compound; symmetry; case; method; remark; result
monoclinic zirconia; P2₁/c; Vac_O–La_Zr complex, charge 0, spin 1/2, on the O site with 3 Zr at a mean 2.09 Å, about C1 symmetry, nucleus: O with 3 Zr at 2.09 to 2.16 Å and 1 La at 3.13 Å, 4.63 Å from the atom with the most spin; r²SCAN on HSE06 geometries; -; "¹⁷O quadrupole coupling constant -1.33 MHz; integrated spin magnetization in the atom's Voronoi volume 0.034 electrons"
monoclinic HfO2; P21/c; F on O's site next to Sr on Hf's site, charge 0, spin 1/2, on the O site with 3 Hf at a mean 2.08 Å, about C1 symmetry, nucleus: O with 1 O at 2.09 Å and 4 Hf at 2.19 to 2.43 Å, 2.09 Å from the atom with the most spin; r²SCAN on HSE06 geometries; this charge is never the stable one; "¹⁷O quadrupole coupling constant -6.02 MHz; integrated spin magnetization in the atom's Voronoi volume 0.399 electrons"
zircon (ZrSiO₄); -; F_O–Al_Si complex, charge -1, spin 1/2, about Cs symmetry, nucleus: O with 1 Si at 1.61 Å and 2 Zr at 2.16 to 2.19 Å, 2.16 Å from the atom with the most spin; r²SCAN on HSE06 geometries; the sign means little, as η is near 1; ¹⁷O quadrupole coupling constant -2.59 MHz
rutile germanium dioxide; -; Vac_O–Si_Ge complex, charge +1, spin 1/2, about C2v symmetry, nucleus: O with 3 Ge at 1.88 to 1.90 Å, 1.9 Å from the atom with the most spin, mean of 4 alike; r²SCAN on HSE06 geometries; this charge is never the stable one; "¹⁷O quadrupole coupling constant 7.85 MHz; integrated spin magnetization in the atom's Voronoi volume 0.040 electrons"
HZO; Pc; Y_Zr–Sc_Hf complex, polar orthorhombic phase, Hf and Zr in alternate (001) planes, charge -1, spin 1/2, about C1 symmetry, nucleus: O with 1 Sc at 2.12 Å, 1 Hf at 2.17 Å and 1 Y at 2.37 Å, with the most spin; r²SCAN on HSE06 geometries; this charge is never the stable one; "¹⁷O quadrupole coupling constant -11.8 MHz; integrated spin magnetization in the atom's Voronoi volume 0.685 electrons"
α-Al2O3; R-3c; interstitial Ta, charge +2, spin 1/2, about Ci symmetry, nucleus: O with 4 Al at 1.88 to 2.21 Å and 1 Ta at 2.08 Å, 2.08 Å from the atom with the most spin, mean of 2 alike; r²SCAN on HSE06 geometries; this charge is never the stable one; "¹⁷O quadrupole coupling constant -1.15 MHz; integrated spin magnetization in the atom's Voronoi volume 0.032 electrons"
magnesium oxide; Fm3̄m; N_O–Li_Mg complex, charge +1, spin 1/2, about C1 symmetry, nucleus: O with 6 Mg at 2.09 to 2.14 Å, 2.79 Å from the atom with the most spin; r²SCAN on HSE06 geometries; this charge is never the stable one; "¹⁷O quadrupole coupling constant -0.76 MHz; integrated spin magnetization in the atom's Voronoi volume 0.014 electrons"
IGZO; P2/m; Mg_Zn–Li_Zn complex, Ga and Zn ordered in rows, charge +1, spin 1, about Cs symmetry, nucleus: O with 1 Li at 1.92 Å and 3 In at 2.14 to 2.15 Å, 2.84 Å from the atom with the most spin; r²SCAN on HSE06 geometries; -; "¹⁷O quadrupole coupling constant 2.22 MHz; integrated spin magnetization in the atom's Voronoi volume 0.105 electrons"
wurtzite zinc oxide; -; Si_Zn–Cu_Zn complex, charge +2, spin 1/2, about C1 symmetry, nucleus: O with 1 Cu at 1.89 Å and 3 Zn at 1.96 to 2.01 Å, 1.89 Å from the atom with the most spin; r²SCAN on HSE06 geometries; -; "¹⁷O quadrupole coupling constant -2.50 MHz; integrated spin magnetization in the atom's Voronoi volume 0.124 electrons"
beta-gallium oxide; C2/m; Hg_Ga, charge 0, spin 1/2, on the Ga site with 6 O at a mean 2.00 Å, about C1 symmetry, nucleus: O with 3 Ga at 1.88 to 2.13 Å and 1 Hg at 2.15 Å, 2.15 Å from the atom with the most spin; r²SCAN on HSE06 geometries; -; "¹⁷O quadrupole coupling constant 3.01 MHz; integrated spin magnetization in the atom's Voronoi volume 0.201 electrons"
cubic yttrium oxide; Ia3̄; Zr_Y–F_O complex, charge +1, spin 1/2, on the Y site with 6 O at a mean 2.28 Å, about C1 symmetry, nucleus: O with 4 Y at 2.24 to 2.32 Å, 3.9 Å from the atom with the most spin; r²SCAN on HSE06 geometries; -; "¹⁷O quadrupole coupling constant -0.72 MHz; integrated spin magnetization in the atom's Voronoi volume 0.032 electrons"
zircon-type hafnium silicate; -; La_Hf–La_Hf complex, charge 0, spin 1, about C1 symmetry, nucleus: O with 1 Si at 1.60 Å, 1 Hf at 2.11 Å and 1 La at 2.52 Å, 7.0 Å from the atom with the most spin; r²SCAN on HSE06 geometries; the defect's images may have set the spin's place; "¹⁷O quadrupole coupling constant 3.28 MHz; integrated spin magnetization in the atom's Voronoi volume 0.148 electrons"
hexagonal lanthanum oxide; -; Fe_La, charge +1, spin 3, about Cs symmetry, nucleus: O with 1 Fe at 1.90 Å and 3 La at 2.49 to 2.67 Å, 1.9 Å from the atom with the most spin, mean of 2 alike; r²SCAN on HSE06 geometries; the sign means little, as η is near 1; ¹⁷O quadrupole coupling constant -1.51 MHz
low quartz (silica); -; Liᵢ–Ga_Si complex, charge -1, spin 1/2, about C1 symmetry, nucleus: O with 1 Si at 1.58 Å, 1 Li at 1.80 Å and 1 Ga at 2.11 Å, 2.11 Å from the atom with the most spin; r²SCAN on HSE06 geometries; this charge is never the stable one; "¹⁷O quadrupole coupling constant -2.43 MHz; integrated spin magnetization in the atom's Voronoi volume 0.139 electrons"
cassiterite (tin dioxide); -; Tc_Sn, charge +1, spin 1, about C2h symmetry, nucleus: O with 1 Tc at 1.99 Å and 2 Sn at 2.09 to 2.10 Å, 1.99 Å from the atom with the most spin, mean of 2 alike; r²SCAN on HSE06 geometries; -; "¹⁷O quadrupole coupling constant 5.53 MHz; integrated spin magnetization in the atom's Voronoi volume 0.089 electrons"
tetragonal SrTiO3; I4/mcm; vanadium (V, which isn't a vacancy) on Ti's site, charge 0, spin 1/2, about C1 symmetry, nucleus: O with 1 V at 1.75 Å, 1 Ti at 2.19 Å and 2 Sr at 2.70 to 2.73 Å, 1.75 Å from the atom with the most spin; r²SCAN on HSE06 geometries; some of the distortion may be the host's own; "¹⁷O quadrupole coupling constant -0.52 MHz; integrated spin magnetization in the atom's Voronoi volume -0.052 electrons"
anatase titanium dioxide; I4₁/amd; Ni_Ti, charge +1, spin 1/2, about Cs symmetry, nucleus: O with 1 Ni at 1.88 Å and 2 Ti at 1.96 to 1.99 Å, 2.6 Å from the atom with the most spin, mean of 2 alike; r²SCAN on HSE06 geometries; a lower, rearranged state exists; "¹⁷O quadrupole coupling constant -6.64 MHz; integrated spin magnetization in the atom's Voronoi volume 0.030 electrons"
wurtzite AlN; P63mc; O on N's site next to Zr on Al's site, charge -1, spin 1/2, about Cs symmetry, nucleus: O with 3 Al at 1.78 to 1.96 Å and 1 Zr at 2.11 Å, part of the defect, 2.11 Å from the atom with the most spin; HSE06 hybrid DFT; the sign means little, as η is near 1; "¹⁷O quadrupole coupling constant -2.56 MHz; EFG asymmetry (V_xx − V_yy)/V_zz 1"